Simulation summary

| Compound | Space group | Theory | Effective mass of holes in the b direction [m0] | Hole mass along an axis tilted 21° from [101] [m0] |
|---|---|---|---|---|
| Mn2VCl6 | C2/m | r2SCAN+U+rVV10 | 3.4 | 29 |